First-principles data

Compound; Case; Method; Remark; Result
fluorinated m-HfO₂(-111) slab with 18.3 F atoms per nm² of surface; O atom (bonded to 2 O) of intact adsorbed O3, adsorbate coverage of 0.76 per nm²; r2SCAN ΔSCF on r2SCAN+rVV10 geometries; "its lab check passed, but had no case like this; the surface is metastable, as it has a lower form; less sure, as electrons probably drifted into a level that the hole pulls down; functionals disagree widely"; "core-level O 1s binding energy (from the vacuum level of the adsorbate-free surface, calibrated to one measured line) 545.13 eV; core-level O 1s binding-energy shift (relative to the substrate's own line) 7.29 eV; final-state (screening) part of the O 1s shift (relative to the substrate's own line) -0.30 eV"
hydroxylated α-Al2O3(0001), with 15.3 bridging OH per nm²; "surface O atom (bonded to 2 Al, and to Si of the adsorbate; accepting an H bond from O; 0.1 Å above the adsorbate-free surface's top heavy atom; one of 2 alike) beside the adsorbed product of the step O-H* + O-Si(OEt)3* → (O)2Si(OEt)2* + EtOH (earlier: Si(OEt)4 binds at O-H and loses OEt as EtOH), coverage 0.73 per nm²"; r2SCAN ΔSCF on r2SCAN+rVV10 geometries; "its lab check passed, but had no case like this; the product may have lower forms"; "core-level O 1s binding energy (from the vacuum level of the adsorbate-free surface, calibrated to one measured line) 535.26 eV; core-level O 1s binding-energy shift (relative to the substrate's own line) 1.02 eV; initial-state part of the O 1s shift (relative to the substrate's own line) 0.67 eV; final-state (screening) part of the O 1s shift (relative to the substrate's own line) 0.35 eV"
amorphous InGaZnO₄ bearing 6.9 OH groups per square nanometer; "surface O atom (bonded to Ga and In, and to Ga of the adsorbate; 0.4 Å below the adsorbate-free surface's top heavy atom; one of 2 alike) beside the adsorbed product of the step O-H* + O-GaMe2* → (O)2GaMe* + CH4 (earlier: GaMe3 binds at O-H and loses Me as CH4), adsorbate coverage of 0.86 per nm²"; r2SCAN ΔSCF on r2SCAN+rVV10 geometries; "its lab check passed, but had no case like this; one small patch, and a learned potential made the glass; the surface is metastable, as it has a lower form; the product may have lower forms"; "core-level O 1s binding energy (from the vacuum level of the adsorbate-free surface, calibrated to one measured line) 535.26 eV; core-level O 1s binding-energy shift (relative to the substrate's own line) 0.71 eV; initial-state part of the O 1s shift (relative to the substrate's own line) 0.32 eV; final-state (screening) part of the O 1s shift (relative to the substrate's own line) 0.39 eV"
metal-insulator-metal stack (amorphous HfO₂, TaN(001) electrodes, O excess of 4.8 atoms/nm²); "O atom (bonded to 1 Si at 1.64 Å and 2 Hf at 2.08 to 2.20 Å; bonded to the added Si; 4.3 Å into the amorphous HfO2 from the electrode's outer plane) at Si on Hf's site (3.0 Å into the amorphous HfO2 from the electrode's outer plane) in a stack"; LAK ΔSCF on r2SCAN geometries; "atoms' shifts narrowly missed their lab check; one small model of the interface; the stack has a lower, rebuilt form; includes a wider rearrangement of the stack; the oxide's binding energies are probably too high"; core-level O 1s binding energy (from the Fermi level, calibrated to one measured line) 531.91 eV
hydroxylated hexagonal La2O3(0001), with 10.0 OH per nm²; "surface O atom (bonded to 2 La, and to Hf of the adsorbate; 0.2 Å below the adsorbate-free surface's top heavy atom) beside the adsorbed product of the step O-H* + Hf(NEtMe)4 → O-Hf(NEtMe)3* + HNEtMe, coverage 0.83 per nm²"; PBEsol ΔSCF on r2SCAN+rVV10 geometries; "its lab check passed, but had no case like this; one of several forms of this termination; the surface is metastable, as it has a lower form; the product may have lower forms; a little less sure, as it converged slowly"; core-level O 1s binding energy (from the vacuum level of the adsorbate-free surface, calibrated to one measured line) 532.87 eV
hydroxylated m-ZrO₂(-111) surface with terminal OH, bridging OH and H₂O coverages of 2.3, 2.3 and 2.3 nm⁻²; "surface O atom (bonded to H and Zr, and to In of the adsorbate; accepting an H bond from O; 0.3 Å below the adsorbate-free surface's top heavy atom) beside the adsorbed product of the step O-H* + InMe3 → O-InMe2* + CH4, adsorbate coverage of 0.75 per nm²"; r2SCAN ΔSCF on r2SCAN+rVV10 geometries; "its lab check passed, but had no case like this; the product may have lower forms"; "core-level O 1s binding energy (from the vacuum level of the adsorbate-free surface, calibrated to one measured line) 536.30 eV; core-level O 1s binding-energy shift (relative to the substrate's own line) 1.79 eV; initial-state part of the O 1s shift (relative to the substrate's own line) 0.73 eV; final-state (screening) part of the O 1s shift (relative to the substrate's own line) 1.06 eV"
α-cristobalite SiO₂ (101) with silanol number α_OH = 4.9 nm⁻² (single silanols); "surface O atom (bonded to Si, and to Mn of the adsorbate; 0.4 Å below the adsorbate-free surface's top heavy atom) beside the adsorbed product of the step O-Mn(EtCp)* + H2O → O-Mn(OH)* + EtCpH (earlier: Mn(EtCp)2 binds at O-H and loses EtCp as EtCpH), adsorbate coverage of 0.61 per nm²"; r2SCAN ΔSCF on r2SCAN+rVV10 geometries; "its lab check passed, but had no case like this; the product may have lower forms"; "core-level O 1s binding energy (from the vacuum level of the adsorbate-free surface, calibrated to one measured line) 536.55 eV; core-level O 1s binding-energy shift (relative to the substrate's own line) -1.43 eV; initial-state part of the O 1s shift (relative to the substrate's own line) -0.98 eV; final-state (screening) part of the O 1s shift (relative to the substrate's own line) -0.45 eV"
GaN(0001) with 75% OH and 25% H₂O on the top-layer Ga sites; "surface O atom (bonded to H and Ga; accepting an H bond from O, donating an H bond to Cl; 0.1 Å below the adsorbate-free surface's top heavy atom) beside the adsorbed product of the step O-H* + Si2Cl6 → O-Si(SiCl3)Cl2* + HCl (SiCl3 = trichlorosilyl), adsorbate coverage of 0.95 per nm²"; PBEsol ΔSCF on r2SCAN+rVV10 geometries; "its lab check passed, but had no case like this; the slab has an unscreened polarization field; the surface is metastable, as it has a lower form; the slab's own field lowers the top's lines by roughly 0.2 eV against the substrate's; the product may have lower forms"; core-level O 1s binding energy (from the vacuum level of the adsorbate-free surface, calibrated to one measured line) 536.21 eV